[r²SCAN] MgCu4Sn-type LaMgNi₄: mean La Bader volume = 19.8 Å³, mean Mg Bader volume = 6.2 Å³, mean Ni Bader volume = 15.7 Å³
[r²SCAN] K2Nd(NO3)5·2H2O (Fdd2): K 3p orbital occupancy per atom = 6.0, VBM-referenced center of mass of the occupied K 3p partial DOS = -10.99 eV, Nd 5d orbital occupancy per atom = 1.1, VBM-referenced center of mass of the occupied Nd 5d partial DOS = -3.49 eV, N 2p orbital occupancy per atom = 1.8, VBM-referenced center of mass of the occupied N 2p partial DOS = -7.53 eV
[HSE] Mg₂TiGeN₄ (Pmn2₁): calculated direct band gap = 4.24 eV, calculated SOC-corrected band gap = 3.97 eV
[r²SCAN+U] LiW₆CCl₁₈ (P1): W 5d orbital occupancy per atom = 4.5, C 2p orbital occupancy per atom = 3.4, VBM-referenced center of mass of the occupied C 2p partial DOS = -3.93 eV, Cl 3p orbital occupancy per atom = 5.3, VBM-referenced center of mass of the occupied Cl 3p partial DOS = -3.05 eV
[r²SCAN+rVV10] ScSbTe (I4/mmm): reflectivity (450 nm) = 49 %, reflectivity (550 nm) = 49 %, reflectivity (633 nm) = 52 %, reflectivity (650 nm) = 52 %
[r²SCAN] SrCu₂(TeO₃)₂Cl₂ (P2₁): n-type DOS effective mass = 3.7 m_e, effective density of states in the conduction band at 300 K = 1.8e+20 cm⁻³, ΔE to next CB (same spin) = 0.04 eV, spin splitting between the conduction band edges = 0.27 eV, hole effective mass = 8.7 m_e, hole density-of-states effective mass = 5.0 m_e
[r²SCAN+rVV10 shifted to the HSE06 gap] BaZrBr6 (C2/m): long-wavelength index of refraction = 1.98, high-frequency dielectric constant = 3.92, refractive index n (λ = 589 nm) = 2.06, birefringence in the long-wavelength limit = 0.049, Δn(589 nm) = 0.057, Abbe number = 15
[r²SCAN] Mg₂Ni₃Sn (P6₃/mmc): Ni 3d orbital occupancy per atom = 9.0, band center ε_3d − E_F of occupied Ni states = -1.74 eV, Sn 5s orbital occupancy per atom = 1.6, band center ε_5s − E_F of occupied Sn states = -8.23 eV, Sn 5p orbital occupancy per atom = 3.5, band center ε_5p − E_F of occupied Sn states = -3.88 eV
[r²SCAN] CaSc₂Pd₄Ge₄ (Immm): mean Bader effective charge Q_B of Ca = 1.42 e, mean Bader effective charge Q_B of Sc = 1.60 e, mean Bader effective charge Q_B of Pd = -0.70 e, mean Bader effective charge Q_B of Ge = -0.45 e
[r²SCAN] LaTiGe (P4/nmm): bulk elastic modulus = 64 GPa
[r²SCAN] Pt₂CuB₂ (I4/mmm): Pt 5d orbital occupancy per atom = 8.7, band center ε_5d − E_F of occupied Pt states = -4.88 eV, Cu 3d orbital occupancy per atom = 9.7, band center ε_3d − E_F of occupied Cu states = -2.63 eV, B 2p orbital occupancy per atom = 2.4, band center ε_2p − E_F of occupied B states = -5.83 eV
[r²SCAN] SrRhPtSn₂ (P4/nmm): Rh 4d orbital occupancy per atom = 8.5, band center ε_4d − E_F of occupied Rh states = -2.39 eV, Pt 5d orbital occupancy per atom = 9.2, band center ε_5d − E_F of occupied Pt states = -3.54 eV, Sn 5s orbital occupancy per atom = 1.5, band center ε_5s − E_F of occupied Sn states = -7.77 eV